Calculated properties

Crystal & Symmetry & Theory & Remark & Result \\
\hline
Ti$_{3}$Cu$_{2}$Pd & No. 123 & WC & - & density of electronic states g(E) within roughly 0.2 eV on either side of the Fermi level 1.334 states/eV per atom \\
ordered Sc$_{0.25}$Ga$_{0.5}$Al$_{0.25}$N & No. 65 & PET-MAD-S 1.6 (machine-learned potential) & without LO-TO splitting & highest optical phonon frequency at Γ 724 cm⁻¹ \\